Within TM, Ge_Al in ZrNbAlC (P3̄m1, trigonal) (1 in every 8 substituted) is found to have a DOS within ~0.4 eV of E_F of 0.376 states/eV per atom.
Pt_Ni (site 3 of 4) in NiFe (R3m, rhombohedral) (doped with 25% platinum) was studied in r2SCAN+rVV10, where its DOS within ~0.4 eV of E_F equals 0.871 states/eV per atom, its spin polarisation of the electronic states near the Fermi level equals -67.38 %, its total magnetic moment per cell equals 13.97 μB and its highest spin moment of any atom equals 3.013 μB.
A neutral Pd vacancy (next to 4 La and 8 Pd) in LaPd6Te2 (Cm) (36-atom cell) was studied in DFT-HSE06, where its DOS within ~0.4 eV of E_F equals 0.399 states/eV per atom.
V_Mg⁰ (next to 2 Al, 6 Ga and 4 Mg) in Mg₆Ga₅Al (Immm, orthorhombic) (cell size N_atoms = 36) was studied in DFT-r2SCAN, where its DOS within ~0.4 eV of E_F equals 0.333 states/eV per atom.
Mn_Hf in Hf₂Ni₃Cu₄ (C2/m, monoclinic) (1 in every 8 substituted) was studied in DFT-r2SCAN, where its DOS within ~0.4 eV of E_F equals 0.515 states/eV per atom, its spin polarisation of the electronic states near the Fermi level equals 0.34 %, its total magnetic moment per cell equals 4.288 μB and its highest spin moment of any atom equals 4.165 μB.
Ta substituting for Mo (8-fold site) in Mo6Cr7 (R-3m) (1 in 24) was studied in DFT-r2SCAN, where its DOS within ~0.4 eV of E_F equals 1.038 states/eV per atom.
InSb3SeTe5 (R3m) was studied in vdW-DF2, where its DOS within ~0.4 eV of E_F equals 0.180 states/eV per atom.
Within DFT-r2SCAN, V_Hf⁰ in Co₆Hf₂ZrSi₆ (C2/m, monoclinic) (cell size N_atoms = 30) is found to have a DOS within ~0.4 eV of E_F of 0.454 states/eV per atom.
Within DFT-PBEsol, Si_Ge in LaTaGe (P4/nmm, tetragonal) (1 in every 8 substituted) is found to have a DOS within ~0.4 eV of E_F of 0.728 states/eV per atom.
P_N in La₆Sn₂NO (Fm3̄m, cubic) (1 in every 4 substituted) was studied in DFT-HSE06, where its DOS within ~0.4 eV of E_F equals 0.618 states/eV per atom.
MgLa2Pd3As4 (P-4m2) was studied in N12-SX, where its DOS within ~0.4 eV of E_F equals 0.266 states/eV per atom.
Pt substituting for Ag in Ca2IrAgC (P4/mmm) (1 in 6) was studied in DFT (LDA), where its DOS within ~0.4 eV of E_F equals 0.364 states/eV per atom.
V_Pd⁰ in Mg₂Zr₃Pd₃ (P6₃/mcm, hexagonal) (cell size N_atoms = 32) was studied in DFT-r2SCAN, where its DOS within ~0.4 eV of E_F equals 0.776 states/eV per atom.
Within HLE17, v_Nb⁰ (site 2 of 2) in Nb₂WVS₈ (Pmm2, orthorhombic) (cell size N_atoms = 24) (remark: doubtful: the cells may be in different spin or electronic states, so their differences needn't come from the stated change) is found to have a DOS within ~0.4 eV of E_F of 0.333 states/eV per atom and a total magnetic moment per cell of 1.865 μB.
N substituting for C in Hf4C2SbTe (P-6m2) (1 in 8) was studied in HISS, where its DOS within ~0.4 eV of E_F equals 0.227 states/eV per atom.
A neutral Ge vacancy (site 2 of 3) in Y2CuNi3Ge4 (P-4m2) (30-atom cell) was studied in DFT-PBEsol, where its DOS within ~0.4 eV of E_F equals 0.520 states/eV per atom.
V_Ru⁰ in ordered RuGe₀.₅Sn₀.₅ (P4/mmm, tetragonal) (cell size N_atoms = 32) was studied in optB88-vdW, where its DOS within ~0.4 eV of E_F equals 0.372 states/eV per atom.
Ge_Bi (site 2 of 2) in LaY₅Bi₆ (C2/m, monoclinic) (1 in every 18 substituted) was studied in DFT-HSE06, where its DOS within ~0.4 eV of E_F equals 0.129 states/eV per atom.
TaVGe (P4/nmm, tetragonal) was studied in DFT-PBEsol, where its DOS within ~0.4 eV of E_F equals 0.580 states/eV per atom.
Within DFT-r2SCAN, TiCu₇Al₅ (C2, monoclinic) is found to have a DOS within ~0.4 eV of E_F of 0.338 states/eV per atom.
In_Pd (4-fold site) in Y₂Pd₃AgAl₄ (C222, orthorhombic) (1 in every 9 substituted) was studied in r2SCAN+SOC, where its DOS within ~0.4 eV of E_F equals 0.530 states/eV per atom.
Within vdW-DF3-opt2, Ti₃Pt₄Si₄ (C2/m, monoclinic) is found to have a DOS within ~0.4 eV of E_F of 0.551 states/eV per atom.
V_Sr⁰ (site 2 of 3) in ordered Sr₀.₇₅Ca₀.₂₅Ag (P4/mmm, tetragonal) (cell size N_atoms = 32) was studied in DFT-PBEsol, where its DOS within ~0.4 eV of E_F equals 0.652 states/eV per atom.
Within r2SCAN+SOC, Sn_Pb in La₂Pd₂Pb (P4/mbm, tetragonal) (1 in every 6 substituted) is found to have a DOS within ~0.4 eV of E_F of 0.556 states/eV per atom.
SrPtCu₄ (P6̄m2, hexagonal) was studied in TM, where its DOS within ~0.4 eV of E_F equals 0.290 states/eV per atom.
Zn_Mn (next to 6 Al and 6 Mn) in rhombohedral Mn₅Al₈ (1 in every 10 substituted) was studied in r2SCAN+rVV10, where its DOS within ~0.4 eV of E_F equals 0.486 states/eV per atom, its spin polarisation of the electronic states near the Fermi level equals -24.04 %, its total magnetic moment per cell equals 26.19 μB and its highest spin moment of any atom equals 3.377 μB.
Scᵢ⁰ in ScAsTe (P4/nmm, tetragonal) (cell size N_atoms = 24) was studied in HSE12s, where its DOS within ~0.4 eV of E_F equals 0.119 states/eV per atom.
D011 nickel trialuminide was studied in mBEEF, where its DOS within ~0.4 eV of E_F equals 0.277 states/eV per atom.
Ge_Nb in L12 NbRu₃ (doped with 25% germanium) was studied in HISS, where its DOS within ~0.4 eV of E_F equals 0.731 states/eV per atom.
Within r2SCAN+D3(BJ)-ATM, Ga_Cu⁰ in Au₄CuGa₂ (Pbam, orthorhombic) (cell size N_atoms = 28) is found to have a DOS within ~0.4 eV of E_F of 0.266 states/eV per atom.
Hf₅TiC₆ (P4/mmm, tetragonal) was studied in DFT-r2SCAN, where its DOS within ~0.4 eV of E_F equals 0.129 states/eV per atom.
Within MS1, Nᵢ⁰ in La₅Ag₂Sb (I4/mcm, tetragonal) (cell size N_atoms = 32) is found to have a DOS within ~0.4 eV of E_F of 1.105 states/eV per atom.